Calculated properties

r2SCAN+rVV10 run on ZnEt2 adsorbed on β-Si3N4(10-10) with 4.5 NH2 and 4.5 NH per nm², coverage 0.76 per nm², intact (remark: not checked against measurements) finished: binding energy to the surface (negative if bound) = -1.08 eV
r2SCAN+rVV10//rev-vdW-DF2 run on Ru(Me-amd)2(CO)2 adsorbed on Ru(10-15) precovered with 10.6 B per nm², 1.69 nm² cell, Me-amd: N,N'-dimethylacetamidinate (remark: the same calculation in rev-vdW-DF2 missed its lab check on clean surfaces; the surface itself rearranges; a bond is so stretched that an adsorbate may be little more than its pieces; the search may have missed a lower arrangement of the layer) finished: ΔE_ads (negative for stable adsorption) = -3.74 eV
vdW-DF2 run on pyridine adsorbed on Pt(111), with a quarter layer of O in fcc hollows (2×2), adsorbed as the whole molecule, 0.94 per square nanometre (remark: not checked against measurements; at best metastable, as a reacted form is lower in r2SCAN+rVV10) finished: binding energy to the surface (negative if bound) = -0.98 eV
rev-vdW-DF2//r2SCAN+rVV10 run on C2H6/Si(111):Cl, with each top-layer Si bonded to a single Cl, adsorbed as the whole molecule, 0.87 per square nanometre (remark: not checked against measurements) finished: binding energy to the surface (negative if bound) = -0.15 eV
RPBE//rev-vdW-DF2 run on CO2 on Al/Cu-terminated θ-CuAl2(101) (remark: the same calculation in rev-vdW-DF2 missed its lab check) finished: ΔE_ads (negative for stable adsorption) = 0.09 eV, formation energy referenced to gas-phase H2O, CH4 and H2 = 2.11 eV
ωB97M-V//r2SCAN+rVV10 run on MeOH adsorbed on GaAs(110), with one OH on each top Ga and one H on each top As, coverage 0.74 per nm², intact (remark: not checked against measurements; the surface is metastable, as it has a lower form) finished: binding energy to the surface (negative if bound) = -0.70 eV
optB88-vdW//rev-vdW-DF2 run on MeC(NMe)NHMe on the Co/Si-terminated CoSi2(110) surface, HMe-amd: N,N'-dimethylacetamidine (remark: the same calculation in rev-vdW-DF2 missed its lab check) finished: ΔE_ads (negative for stable adsorption) = -2.00 eV, formation energy referenced to gas-phase CH4, NH3 and H2 = 2.49 eV
r2SCAN+rVV10//rev-vdW-DF2 run on I* on O-precovered, Si-terminated tetragonal MoSi2(112) (14.5 O/nm²), 1.24 nm² of surface per periodic cell (remark: the same calculation in rev-vdW-DF2 missed its lab check on clean surfaces; the surface itself rearranges; the layer rearranges into a lower form than its reference; the layer has a lower arrangement that the search missed; may include a further rebuilding of the surface) finished: ΔE_ads (negative for stable adsorption) = -4.03 eV, shift in adsorption energy vs. the clean surface (positive if weaker) = -1.24 eV
HSE06-D3//r2SCAN+rVV10 run on EtOH adsorbed on bare tetragonal SrTiO3(001), TiO2-ended, adsorbed as the whole molecule, 0.83 per square nanometre (remark: the real surface's reconstruction is left out) finished: binding energy to the surface (negative if bound) = -1.27 eV
RPBE//rev-vdW-DF2 run on CH3 on Mo(110) with 10.7 preadsorbed O atoms per nm², 1.12 nm² of surface per periodic cell (remark: the same calculation in rev-vdW-DF2 missed its lab check on clean surfaces; the layer has a lower arrangement that the search missed) finished: ΔE_ads (negative for stable adsorption) = -1.66 eV
r2SCAN+rVV10//rev-vdW-DF2 run on SiH2Cl2 adsorbed on Si-terminated C54-TiSi2(111) precovered with 10.3 CH3 per nm², 1.36 nm² cell (remark: the same calculation in rev-vdW-DF2 missed its lab check on clean surfaces; the surface itself rearranges; the layer rearranges into a lower form than its reference; an adsorbed state may be short-lived; the layer has a lower arrangement that the search missed; may include a further rebuilding of the surface) finished: ΔE_ads (negative for stable adsorption) = -0.29 eV
r2SCAN+rVV10//rev-vdW-DF2 run on Sc(Me-amd)3 adsorbed on Al/Sc-terminated Al3Sc(111) precovered with 2.5 CH3CH(CH2)CH3 per nm², 2.03 nm² cell, Me-amd: N,N'-dimethylacetamidinate (remark: the same calculation in rev-vdW-DF2 missed its lab check on clean surfaces) finished: ΔE_ads (negative for stable adsorption) = -2.06 eV, shift in adsorption energy vs. the clean surface (positive if weaker) = 0.66 eV
rev-vdW-DF2 run on CHF3 + bare TiN(111) (Ti-terminated) system, adsorbed as the whole molecule, 1.08 per square nanometre (remark: the same calculation in r2SCAN+rVV10 missed its lab check) finished: binding energy to the surface (negative if bound) = -0.17 eV
RPBE-D3//r2SCAN+rVV10 run on F2 adsorbed on GaN(0001), with OH on three in four of the top Ga atoms and H2O on the rest, coverage 0.95 per nm², intact (remark: not checked against measurements; the slab has an unscreened polarization field; the surface is metastable, as it has a lower form; at best metastable, as a reacted form is lower in r2SCAN+rVV10) finished: binding energy to the surface (negative if bound) = -0.24 eV
rev-vdW-DF2 run on CH3F adsorbed on Al-terminated D023-ZrAl3(110) (remark: this method missed its lab check) finished: ΔE_ads (negative for stable adsorption) = -0.29 eV, formation energy referenced to gas-phase CH4, HF and H2 = 0.82 eV
rev-vdW-DF2 run on atom of chlorine bound to the Si-terminated (112) face of tetragonal WSi2 already covered with 12.1 extra silicon atoms per square nanometer, 1.24 nm² of surface per periodic cell (remark: this method missed its lab check on clean surfaces; the surface itself rearranges) finished: ΔE_ads (negative for stable adsorption) = -3.44 eV, shift in adsorption energy vs. the clean surface (positive if weaker) = 0.38 eV
optB88-vdW//rev-vdW-DF2 run on Al(Me-amd)(CH3)2* on Al-terminated Ni2Al3(10-11), Me-amd: N,N'-dimethylacetamidinate (remark: the same calculation in rev-vdW-DF2 missed its lab check) finished: ΔE_ads (negative for stable adsorption) = -2.42 eV, E_f (vs. Al(s), CH4(g), NH3(g), H2(g)) = 1.87 eV
r2SCAN+rVV10//rev-vdW-DF2 run on HF adsorbed on Si-terminated Mo3Si(110) precovered with 17.7 F per nm², 1.35 nm² cell (remark: the same calculation in rev-vdW-DF2 missed its lab check on clean surfaces; the surface itself rearranges) finished: ΔE_ads (negative for stable adsorption) = -0.22 eV, shift in adsorption energy vs. the clean surface (positive if weaker) = 0.09 eV
RPBE-D3//r2SCAN+rVV10 run on SiH2(NHtBu)2 adsorbed on bare wurtzite ZnO(10-10), adsorbed as the whole molecule, 0.54 per square nanometre (remark: not checked against measurements; at best metastable, as a reacted form is lower in r2SCAN+rVV10) finished: binding energy to the surface (negative if bound) = -3.08 eV
r2SCAN+rVV10 run on SiMe3(OMe) adsorbed on bare monoclinic ZrO2(-111), coverage 0.75 per nm², intact (remark: not checked against measurements; at best metastable, as a reacted form is lower in r2SCAN+rVV10) finished: binding energy to the surface (negative if bound) = -1.29 eV
HSE06-D3//r2SCAN+rVV10 run on MgCp2 adsorbed on fluorinated rutile TiO2(110), with 5.2 terminal F and 5.2 bridging F per nm², adsorbed as the whole molecule, 0.87 per square nanometre (remark: not checked against measurements; partly dissociated, with a bond stretched by over 18%; the gap nearly closes, so it's sensitive to the cell and method; depends on the slab's thickness; the surface is metastable, as it has a lower form) finished: binding energy to the surface (negative if bound) = -1.57 eV
RPBE-D3//r2SCAN+rVV10 run on acetylacetone (enol) adsorbed on fluorinated α-Al2O3(0001), with 5.1 terminal F and 5.1 bridging F per nm², coverage 0.73 per nm², intact (remark: not checked against measurements; a bond of the surface opens) finished: binding energy to the surface (negative if bound) = -1.26 eV
optB88-vdW//rev-vdW-DF2 run on Ir(CH2CHCH2)3 adsorbed on Ir(111) precovered with 5.6 NH per nm², 1.61 nm² cell (remark: the same calculation in rev-vdW-DF2 missed its lab check on clean surfaces; the layer has a lower arrangement that the search missed; the search may have missed a lower arrangement of the layer) finished: ΔE_ads (negative for stable adsorption) = -0.95 eV
HSE06-D3//r2SCAN+rVV10 run on acetic acid adsorbed on Ge(110), with one H on each top Ge atom, adsorbed as the whole molecule, 0.74 per square nanometre (remark: not checked against measurements) finished: binding energy to the surface (negative if bound) = -0.27 eV